Simulation summary

Calculations on a two-dimensional (2D) nanosheet of InGaS₂ with HSE03 yield a calculated Eg of 2.88 eV. Calculations on ferruccite (NaBF4) [Cmcm] (+1% biaxial strain in the (100) plane, other dimensions held) with HSE06@PBE yield a calculated Eg of 10.23 eV. Calculations on Y2GaInN4 [Cm] with DFT (r2SCAN) yield a calculated Eg of 1.21 eV. Calculations on SiGe5N8 [R-3m] (+4.5% shear strain between [11-20] and [1-100]) with HSE06@PBE yield a calculated Eg of 2.97 eV. With GW (G0W0@PBE), we obtain for GaAlN₂ [P3m1, No. 156] (+3% [0001] uniaxial strain, lateral dimensions fixed) a calculated Eg of 3.90 eV. With DFT-PBEsol, we obtain for Y₃In₄N₇ [C2/m, No. 12] a calculated Eg of 1.19 eV. As measured, Y2O3 (cubic, Ia-3) has a band gap of 5.6 eV. With GW (G0W0@PBE), we obtain for A-type Y₂O₃ [P3̄m1, No. 164] a calculated Eg of 5.71 eV. With GW (G0W0@PBE), we obtain for HfSnO₄ [P3̄m1, No. 164] a calculated Eg of 3.74 eV. With r2SCAN+rVV10, we obtain for GaAl₂Sb₃ [Cm, No. 8] a calculated Eg of 0.99 eV. With GW (G0W0@PBE), we obtain for CsNbF₆ [R3̄, No. 148] (-0.5% strain applied along the [0001] axis) a calculated Eg of 9.60 eV. As measured, ScN (Fm-3m) at ambient pressure has a band gap of 0.9 eV. With GLLB-SC, we obtain for ScN [P6₃/mmc, No. 194] (10 GPa) a calculated Eg of 1.72 eV. When unstrained Te (helical chains) is measured, the band gap is 0.33 eV. Calculations on Te [Pm-3m] (+2.25% shear strain between [100] and [001]) with revPBE yield a calculated Eg of 0.00 eV. Calculations on TaO₄ [P4/mcc, No. 124] with DFT-PBEsol yield a calculated Eg of 0.00 eV. With vdW-DF-C09, we obtain for a sheet of GeSc2Se4 (+1.5% biaxial strain in its plane) (remark: doubtful: the gap is so narrow that the bands may be crossed or inverted) a calculated Eg of 0.08 eV. With LDA (VWN), we obtain for LuSH [P4/nmm, No. 129] (at the lattice parameters of LaSH) a calculated Eg of 0.92 eV. Calculations on B₄NPAs₂ [Pmm2, No. 25] (4.5 GPa) with hybrid DFT (HSE06) yield a calculated Eg of 0.00 eV.